According to r2SCAN+rVV10, a substrate-free HfO2 film 3 cation layers thick, cut parallel to the (011) plane of the monoclinic P21/c crystal (bare) (remark: not checked against measurements) has a mean d(M–O_2c) on the lower-E_vac face of 1.98 Å, an average Bader charge of 2-fold cation-coordinated oxygen at the lower-vacuum-level surface of -1.25 e, a mean d(M–O_3c) on the lower-E_vac face of 2.16 Å and an average Bader charge of 3-fold cation-coordinated oxygen at the lower-vacuum-level surface of -1.33 e.
According to r2SCAN+rVV10, an anti-aligned HfS2 bilayer in the AbC AcB registry (under a vertical pressure of 8 GPa, sites lettered from the bottom, anions in capitals) (remark: not checked against measurements) has a VB maximum position w.r.t. the vacuum above the slab (at 0.21 of the Γ→K segment) of -6.578 eV, a layer-projected weight of the valence band maximum (VBM) on layer 1 from the bottom of 49 %, a layer-projected weight of the valence band maximum (VBM) on layer 2 from the bottom of 51 %, a conduction band edge at M with respect to the vacuum level above the slab of -5.116 eV, a CBM weight on layer 1 from the bottom of 55 % and a CBM weight on layer 2 from the bottom of 45 %.
At the DFT (r2SCAN) level, a Ga atom (neighbours O at 1.86, 1.86 and 1.89 Å; nearest metal Zn at 3.18 Å; 1.78 Å from the defect) with the most spin in its sphere at an O vacancy (charge +1; the missing O was bonded to 2 In and 1 Ga; nearest metals Ga at 1.8 Å, In at 2.4 Å, In at 3.0 Å, Zn at 3.1 Å and In at 3.4 Å) in amorphous InGaZnO4 of low density (5.53 g/cm³) (remark: a learned potential made the glass; it may ionize in a larger cell; this form is never the stable one in HSE06) shows a s contribution to the local spin moment in the PAW sphere of 0.119 electrons, a p-projected spin density integrated over the atomic PAW sphere of 0.096 electrons and a local d spin magnetization in the PAW sphere of 0.008 electrons.
At the hybrid DFT (HSE06) level, polar orthorhombic (space group No. 29) ZrO2 co-substituted with Y (6.25% of cation sites) and Ti (3.12% of cation sites) plus compensating O-site vacancies (1.56% of O sites) (stress-free, one quasi-random Zr29Y2TiO63 cell) (remark: not checked against measurements) shows a unit-cell dimension a of 5.271 Å, a b-axis lattice parameter of 5.079 Å and a cell parameter c of 5.106 Å.
According to hybrid DFT (HSE06), Sn at the Ti position (Sn_Ti) in rutile (titania) (remark: a charge may not be stable) has a highest stable charge q of 2 e.
At the LAK ΔSCF on r2SCAN geometries level, an O atom (neighbours Ga at 1.86 Å (which has 5 O), Ga at 1.88 Å (4 O), Zn at 2.13 Å (5 O)) in amorphous InGaZnO_x (In/Ga/Zn molar ratio 2/2/1) (defect-free, quenched sample 2) (remark: not checked against measurements; a learned potential made the glass) shows an oxygen 1s core-level binding energy minus its mean value in the film without defects of -0.59 eV.
At the DFT (LDA) level, polar orthorhombic (Pca21) HfO2 with La on 6.25% of the cation sites, Sc on 6.25% of the cation sites and compensating vacancies on 3.12% of the O sites (stress-free, one quasi-random Hf28La2Sc2O62 cell, uniform polarization reversal with oxygen crossing the cation planes, through Pbcm) (remark: not checked against measurements) shows a barrier height for polarization switching of 141.7 meV per formula unit, an E_reversed − E_initial (dopants fixed in place) of -4.5 meV per formula unit and a ferroelectric polarization P_s along c, half of the total reversal 2P_s of 66.2 μC/cm².
At the r2SCAN with semicore states level, an O atom (bonded to 2 In and 2 Zn at 1.99 to 2.19 Å) in amorphous In-Ga-Zn oxide (In:Ga:Zn = 5:1:6) (defect-free, quenched sample 3) (remark: such values missed their lab check; a learned potential made the glass; the sign means little, as η is near 1) shows a ¹⁷O C_Q of 3.25 MHz.
At the PBEsol at r2SCAN's lattice level, a vacancy of O next to interstitial H in bixbyite In2O3 in Ia-3 (charge +1, C1 symmetry, local vibrational mode: the 2nd highest of 3) (remark: the H fills the vacancy) shows a harmonic frequency ω of 737 cm^-1.
At the ωB97M-V//ωB97X-D3(BJ) level, the electron-attachment-induced cleavage of vapor-phase ZrHCl into neutral ZrH and the atomic chlorine anion (remark: not checked against measurements; a ground state's spin is unsure) shows a 0 K thermochemical threshold energy of 1.68 eV.
According to RPBE-D3//r2SCAN+rVV10, CN adsorbed on hydroxylated α-cristobalite SiO2(101) with 4.9 single Si–OH groups per nm² (coverage 0.61 per nm², intact) (remark: the same calculation in r2SCAN+rVV10 missed its lab check; at best metastable, as a reacted form is lower in r2SCAN+rVV10) has an E_ad (negative values indicate attraction to the surface) of -0.49 eV.
According to transition-state theory on HSE06-D3(BJ)//r2SCAN+rVV10, butylphosphonic acid adsorbed on a-Al2O3 with an OH site density of 7.2 sites/nm² (1.11 nm² cell, gas at 10 Pa) (remark: not checked against measurements; one patch of a glass that a learned potential made; the slab has a lower form) has a log10(equilibrium coverage) of the molecularly adsorbed species at 250 °C, as a fraction of sites and with reactions neglected of 0.0.
According to r2SCAN+rVV10, acetic acid adsorbed on 4H-SiC(0001), with one H on each top Si atom (coverage 1.02 per nm², intact) (remark: not checked against measurements) has an E_ad (negative values indicate attraction to the surface) of -0.23 eV.
According to PBEsol ΔSCF on r2SCAN+rVV10 geometries, an O atom (bonded to 2 Si of the surface; one of 2 alike) of reacted O2 (split into 2 × O (on Si)) on adsorbate-free CoSi2(111) cut to expose an intact Si-Co-Si sandwich layer (coverage 0.91 per nm²) (remark: its lab check passed, but had no case like this; other products may be lower) has an O 1s BE (vs. E_F, one-point calibration to experiment) of 530.40 eV.
At the DFT-PBEsol level, Lu5Au2Te2 in No. 64 (r2SCAN structure, axes b < c < a) (remark: without dispersion, so weakly bound layers or chains may lie too far apart) shows a ballistic-limit conductance per cross-sectional area, current crossing the (111) plane of 0.258 ×10¹⁵ S/m².
According to DFT-PBEsol, antisite disorder in Al3Lu in No. 221 (long-range order parameter 0.00, where 1 is ordered and 0 random) (remark: the lattice partly rebuilt itself on relaxing; a cell changed shape, which a film might not allow) has a density ρ of 5.49 g/cm³ and a volume change relative to the perfect crystal with the same number of lattice sites (uncertainty at least 0.5 percentage points) of 7.0 %.
At the PBE0-D3(BJ)//ωB97X-D3(BJ) level, the gas-phase dissociative electron attachment e⁻ + Mo(O)MeCl → MoOCl + CH3⁻ (remark: not checked against measurements) shows a 0 K thermochemical threshold energy of 2.84 eV.
According to DFT-PBEsol, polar orthorhombic (Pca21) ZrO2 with Gd on 6.25% of the cation sites and compensating vacancies on 1.56% of the O sites (stress-free, one quasi-random Zr30Gd2O63 cell, uniform polarization reversal with oxygen crossing the cation planes, through Pbcm) (remark: the same calculation in r2SCAN+rVV10 missed its lab check; real films switch at far lower fields) has an intrinsic coercive field from max. dE/dP along the path, forward switching of 16.0 MV/cm and an intrinsic coercive field for backward switching, from the steepest slope of the energy path of 14.6 MV/cm.
According to r2SCAN+rVV10, tricarbonyl(2,3-dimethylbutadiene)ruthenium adsorbed on a full inhibitor layer of trimethoxy(propyl)silane (bound by Si(nPr)(OMe)3 → SiC5H13O2* + CH3O*; 1.7 per nm²) on pristine TiN(100) (1.78 nm² cell) (remark: not checked against measurements; its electronic state is in doubt) has a molecular adsorption energy, E(surface + molecule) − E(surface) − E(molecule) of -0.58 eV.
At the rev-vdW-DF2 level, the reaction CH2OH* → HCHO* + H* on Pt(111) (remark: not checked against measurements) shows an energy change of the surface reaction, each species adsorbed on its own of 0.37 eV.
According to DFT-PBEsol, Hf-Si divacancy in dihafnium silicide in No. 140 (remark: not checked against measurements) has a binding energy E_b (Si vacancy and Hf vacancy, positive = bound) of 0.54 eV.
At the r2SCAN molecular dynamics level, the recoil ejection of W from the surface of initially bare W(110), then modified (added H: 14.2 per nm²) (kick along the outward normal to the W atom, which has 10 W-W and 3 W-H bonds to the surface and lies 1.10 Å below the highest atom, 0.85 nm² cell at 0 K, one trajectory after a recoil of 11.39 eV) shows an instantaneous E_k of W in the surface-normal direction at 16.19 fs of 9.96 eV, an instantaneous E_k of W in the surface-normal direction at 31.59 fs of 8.29 eV, an instantaneous E_k of W in the surface-normal direction at 48.99 fs of 6.58 eV, an instantaneous E_k of W in the surface-normal direction at 69.98 fs of 4.62 eV, an instantaneous E_k of W in the surface-normal direction at 96.1 fs of 2.84 eV and an instantaneous E_k of W in the surface-normal direction at 129.1 fs of 1.67 eV.
At the rev-vdW-DF2 level, SiHOCH3 adsorbed on Si-terminated ZrSi2(021) (axes c < a < b) shows a minimum bond length from adsorbed-species oxygen to surface zirconium of 2.44 Å, a nearest-neighbor distance from adsorbate Si to surface Si of 2.35 Å, a minimum bond length from adsorbed-species silicon to surface zirconium of 2.98 Å, an internal C-H bond length of the adsorbate of 1.10 Å, an internal C-O bond length of the adsorbate of 1.44 Å and an internal O-Si bond length of the adsorbate of 1.74 Å.
At the DD-PBE0 level, interstitial O in non-crystalline In-Ga oxide of metal ratio In:Ga = 1:1 (at a site where it rests at charge 0 as a peroxide ion, with O bonded to Ga at 1.93 Å, Ga at 1.94 Å, and O bonded to Ga at 1.98 Å, In at 2.15 Å, Fermi level at the conduction band minimum, against ½O2) (remark: a learned potential made the glass; not checked against measurements, and a related check on crystals missed; one site in one model; includes a lasting rearrangement of the glass) shows a formation energy of the defect in the -2 charge state of -2.22 eV.
At the ωB97M-V/C-PCM//B3LYP-D4 level, the aqueous cleavage of the Si-O bond of Si(OSiH3)2(CH3)-OSiH3 (a cluster model of a low-k organosilicate) by H3PO4 (3 further explicit waters, etchant at 1 mol/L, associative path) (remark: this method missed its lab check; the change with temperature is unreliable) shows a log10 of the reaction rate per bond in 1/s from the Eyring equation at 80 °C with 1 M etchant of -3.1 and a log10 of the reaction rate per bond in 1/s from the Eyring equation at 160 °C with 1 M etchant of -2.3.
At the LAK on r2SCAN geometries level, a Zn atom (bonded to 4 O and 1 H; to 4 O without the defect; 2.22 Å from the defect) at an O vacancy holding one H (charge -1; as H on metal; the missing O was bonded to 2 Ga and 2 Zn; nearest metals Ga at 1.3 Å, Zn at 1.8 Å, Zn at 2.0 Å, Zn at 3.1 Å and Ga at 3.6 Å) in amorphous InGaZnO_x (In/Ga/Zn molar ratio 1/3/6) (remark: such values missed their lab check; a learned potential made the glass; metals trap two of the electrons, and in HSE06 such forms are almost never as stable as charge +1; includes a lasting rearrangement of the glass) shows a ⁶⁷Zn quadrupolar coupling constant C_Q of 22.2 MHz.
At the PBE0-D3(BJ)/SMD//B3LYP-D4 level, the transformation of H2O2 plus Ge(OH)3(SiH3) into H2O plus Ge(OH)3(OSiH3) under aqueous conditions (undissociated molecules at 1 mol/L in pure water, no explicit solvent) (remark: checked against only a few measurements) shows a Δ_rG(25 °C) of -425.0 kJ/mol.
At the RPBE level, Zr on Al's site next to a vacancy of Al in Al in Fm-3m (in the lowest form on its migration path) (remark: the same calculation in PBEsol missed its lab check) shows an algebraically smallest eigenvalue of P_ij, the elastic dipole tensor (positive if the crystal expands) of 0.6 eV, a second-largest principal component of the elastic dipole tensor (positive if the defect expands the lattice) of 1.3 eV and a maximum eigenvalue of the elastic dipole tensor P_ij (positive = expansive) of 1.3 eV.
According to r2SCAN ΔSCF, a Zn atom (neighbours O at 1.87, 1.96, 1.99 and 2.13 Å; nearest metal Zn at 3.12 Å) in amorphous InGaZnO_x (In/Ga/Zn molar ratio 4/2/3) (defect-free, quenched sample 6) (remark: not checked against measurements; a learned potential made the glass) has a zinc 2p core-level binding energy minus its mean value in the film without defects of 0.24 eV.
According to RPBE//r2SCAN+rVV10, the etch step XeF2(g) → 2 F (each on 1 Ti) + Xe (on 1 Ti) (XeF2 breaking its Xe-F bond) on pristine TiC(100) surface (1.21 nm² cell) (remark: not checked against measurements) has a ΔE from the separated reactants to the product of -4.19 eV.
According to HSE06 on r2SCAN geometries, an O atom (bonded to 2 Ga; 3.74 Å from the defect) at an O vacancy holding two H (charge +2; as one H on metal and a hydroxyl; the missing O was bonded to 2 In, 1 Ga and 1 Zn; nearest metals Ga at 1.9 Å, Zn at 2.4 Å, In at 2.7 Å, In at 3.0 Å and In at 3.7 Å) in amorphous InGaZnO_x (In/Ga/Zn molar ratio 3/2/1) (remark: such values missed their lab check; a learned potential made the glass) has a ¹⁷O C_Q of 5.50 MHz.
At the PBE0-D3(BJ)//ωB97X-D3(BJ) level, the gas-phase dissociative electron attachment e⁻ + B(OEt)3 → B(OEt)2 + OEt⁻ (remark: not checked against measurements) shows a 0 K thermochemical threshold energy of 4.03 eV.